DFT results

## ZrSnTe4 (Cmc21)
TM results
calculated band gap: 0.22 eV